Calculated properties

vdW-DF3-opt2 run on titanium niobium germanide (TiNbGe) in P4/nmm, (101) facet, 9.7 Å thick film (remark: doubtful: it includes the strain energy of another functional's geometry) finished: surface energy = 2.6 J/m²
HISS run on SrCo₂Ga₂ intermetallic in I4/mmm, (100) facet, 6.2 Å thick film (remark: doubtful: it includes the strain energy of another functional's geometry) finished: surface energy = -0.1 J/m²
DFT-r2SCAN run on BaAu₂GaAl intermetallic in P4/nmm, (100) facet, 6.9 Å thick film finished: surface energy = 0.8 J/m²
SG4 run on SrZnCl4 in I41/a, (001) surface, 10.7 Å film (remark: doubtful: it includes the strain energy of another functional's geometry) finished: surface energy = 0.2 J/m²
SevenNet-0 (machine-learned potential) run on HgZnTe2 in I-42d, (110) surface, 6.7 Å film finished: surface energy = 0.2 J/m²
r2SCAN+rVV10 run on TaNiGe in Pnma, (001) surface, 3.6 Å film finished: surface energy = 2.5 J/m²
r2SCAN+SOC run on Y₅Pd₄In intermetallic in P4/mmm, (110) facet, 9.9 Å thick film (remark: doubtful: it includes the strain energy of another functional's geometry) finished: surface energy = 1.1 J/m²
SG4 run on TaNbNi in Fddd, (100) surface, 6.3 Å film (remark: doubtful: it includes the strain energy of another functional's geometry) finished: surface energy = 2.8 J/m²
BEEF-vdW run on ZrAu₂ intermetallic in I4/mmm, (100) facet, 3.5 Å thick film (remark: doubtful: it includes the strain energy of another functional's geometry) finished: surface energy = 1.5 J/m²
DFT-PBEsol run on molybdenum chromium ruthenium nitride (Mo₂CrRuN₄) in P3̄m1, (101̄0) facet, 7.3 Å thick film (remark: doubtful: the reference from which the result counts may be unsound) finished: surface energy = 1.9 J/m²
r2SCAN+rVV10 run on Ni2ZrGe2 in P4/nmm, (100) surface, 3.8 Å film finished: surface energy = 1.7 J/m²
HISS run on Cd₂Zn₃STe₄ in R3m, (112̄0) facet, 4.3 Å thick film (remark: doubtful: it includes the strain energy of another functional's geometry) finished: surface energy = 0.2 J/m²
DFT-PBEsol run on Zr4NiCu in P4/mcc, (101) surface, 4.0 Å film finished: surface energy = 1.9 J/m²
DFT-HSE06 run on Ga₃Al₂P₄Sb in Imm2, (010) facet, 4.0 Å thick film (remark: doubtful: it includes the strain energy of another functional's geometry) finished: surface energy = 0.6 J/m²
DFT-PBEsol run on Zr₃SiO in Cmcm, (100) facet, 7.0 Å thick film finished: surface energy = 2.1 J/m²
MACE-MPA-0 (machine-learned potential) run on strontium calcium silicide (SrCaSi) in F4̄3m, (110) facet, 7.8 Å thick film finished: surface energy = 0.6 J/m²
rev-vdW-DF2 run on PdAu₂Sn₂ intermetallic in C2/c, (001) facet, 6.6 Å thick film (remark: doubtful: it includes the strain energy of another functional's geometry) finished: surface energy = 0.7 J/m²
DFT-r2SCAN run on Sc₂SiSe in Cmcm, (001) facet, 3.7 Å thick film finished: surface energy = 1.2 J/m²
DFT-r2SCAN run on zirconium titanium telluride (ZrTiTe₃) in P2₁/m, (010) facet, 7.6 Å thick film finished: surface energy = 0.6 J/m²
DFT-r2SCAN run on KAg₂ intermetallic in P6₃/mmc, (101̄0) facet, 9.9 Å thick film finished: surface energy = 0.3 J/m²
DFT-r2SCAN run on Y₄SnC₂Bi in P6̄m2, (112̄0) facet, 9.0 Å thick film finished: surface energy = 1.2 J/m²
WC run on t-HfO₂, (100) facet, 3.6 Å thick film (remark: doubtful: it includes the strain energy of another functional's geometry) finished: surface energy = 1.0 J/m²
DFT-r2SCAN run on MnAl₅ intermetallic in P6̄2m, (101̄0) facet, 12.1 Å thick film finished: surface energy = 1.4 J/m²
PET-OMat-S (machine-learned potential) run on YbAuIn intermetallic in P6̄2m, (101̄0) facet, 20.2 Å thick film finished: surface energy = 1.1 J/m²